DFT results

| compound | space group | theory | effective hole mass parallel to b [m_e] | [101] hole mass [m_e] |
|---|---|---|---|---|
| Ag2HgSnF8 | P2/m | r2SCAN meta-GGA | 3.0 | 8.7 |